Simulation summary

* OsMoWB (space group Cmc2<sub>1</sub>, orthorhombic), (001) face: DFT-r2SCAN E<sub>surf</sub> 3.29 J/m^2
* CuNi<sub>7</sub>Si<sub>16</sub> (space group Fm-3m, cubic), (311) face, no spin: DFT-r2SCAN E<sub>surf</sub> 1.30 J/m^2
* LTA-type zeolite SiO<sub>2</sub>, (111) face: DFT-r2SCAN E<sub>surf</sub> 0.67 J/m^2; vs experiment: SiO2 (amorphous): mean surface energy 0.26 J/m² (siloxane (Si-O-Si) surface)
* Ti<sub>3</sub>HfN<sub>4</sub> (space group I4/mmm, tetragonal), (001) face: DFT-r2SCAN E<sub>surf</sub> 1.53 J/m^2
* Al<sub>3</sub>Ga<sub>2</sub>LiO<sub>8</sub> (space group P4<sub>3</sub>32, cubic), (210) face: DFT-r2SCAN E<sub>surf</sub> 1.92 J/m^2
* CdAlSbTe (space group R3m), (01-15) surface: r²SCAN+rVV10 (remark: may be polar) E<sub>surf</sub> 0.68 J/m^2
* Al<sub>3</sub>FeZrSc (space group R3m, rhombohedral), (01-12) face: DFT-r2SCAN E<sub>surf</sub> 1.84 J/m^2
* PdNi<sub>5</sub>Nb<sub>2</sub> (space group P2<sub>1</sub>/m, monoclinic), (001) face, no spin: DFT-r2SCAN E<sub>surf</sub> 1.58 J/m^2
* TaMg<sub>2</sub>La<sub>2</sub>Sr<sub>2</sub>SbO<sub>12</sub> (space group P2<sub>1</sub>, monoclinic), (001) face: DFT-r2SCAN E<sub>surf</sub> 1.36 J/m^2
* Zn2SI2 (space group P3m1), (11-21) surface: r²SCAN+rVV10 (remark: may be polar) E<sub>surf</sub> 0.26 J/m^2
* SiB<sub>4</sub>CP<sub>4</sub> (space group Cm, monoclinic), (101) face: r²SCAN+rVV10 (remark: may be polar) E<sub>surf</sub> 2.94 J/m^2
* In<sub>3</sub>Te<sub>2</sub>Se<sub>2</sub> (space group C2/m, monoclinic), (101) face: r²SCAN+rVV10 E<sub>surf</sub> 0.38 J/m^2
* Hg3BeS4 (space group I-42m), (114) surface: DFT-r2SCAN E<sub>surf</sub> 0.36 J/m^2
* SrCa2Be2ZnSi3 (space group Cmcm), (334) surface: DFT (LDA) E<sub>surf</sub> 1.19 J/m^2
* TiSi (space group I4<sub>1</sub>/amd, tetragonal), (001) face: DFT-r2SCAN E<sub>surf</sub> 1.97 J/m^2
* Bi<sub>2</sub>O<sub>3</sub> (space group I2<sub>1</sub>3, cubic), (100) face: DFT-r2SCAN (remark: perhaps lowered by a distortion) E<sub>surf</sub> 0.51 J/m^2